1. CaSnP2 in I-42d: r²SCAN+rVV10 energy of the α-NaFeO₂-type polymorph relative to this structure 7 meV atom⁻¹
2. tetragonal cesium indium oxide (CsInO₂) in I-42d, no. 122: r²SCAN+rVV10 energy of the α-NaFeO₂-type polymorph relative to this structure 9 meV atom⁻¹